DFT results

Q: What does HSE give for AlGa2InAs4 [Pmm2] (under biaxial strain of +0.8% in the (100) plane)?
A: The calculated minimum vertical band gap is 1.147 eV, the E_strained − E_unstrained is 1.425 meV/atom and the mean in-plane stress (negative in compression) is 1.165 GPa.

Q: What does rev-vdW-DF2 give for YScAlN3 [P3m1] (+1.6% uniaxial strain along [1-100])?
A: The volume per atom is 11.5 Å³ per atom.

Experiment gives ZrO2 (tetragonal, P42/nmc) a smallest direct gap of 5.87 eV (film, nanostructure, 5 nm layers in Al2O3 nanolaminate, Al2O3 absorption subtracted, optical transmission and reflection).
Q: What does GW (G₀W₀@PBEsol) give for ZrO2 [P42/nmc] (+2% biaxial strain in the (100) plane)?
A: The calculated minimum vertical band gap is 5.731 eV.

Q: What does LAK give for RhPtHf4 [P4/mmm]?
A: The formation energy per atom is -0.72 eV/atom.

Task: estimate the HSE result for VHfC [Fmmm].
Answer: calculated band-gap energy 0.00 eV

Q: What does vdW-DF-cx give for Hg3Cd2SSeTe3 [Cm]?
A: The volume per atom is 31.0 Å³ per atom.

Task: estimate the r²SCAN result for In3P2N [I-4m2].
Answer: formation energy per atom -0.16 eV/atom

Q: What does HSE give for MoWPbSrO8 [I-4]?
A: The lowest optical phonon frequency at Γ (imaginary shown as negative) is 57.26 cm^-1.